Simulation summary

PET-MAD-S 1.6 (machine-learned potential) predicts that hexagonal zinc carbodiimide (ZnCN2) (#194) has a B_0 of 119 GPa.

SCAN gives triclinic RbPH (#1) a formation energy per atom of -0.4 eV per atom.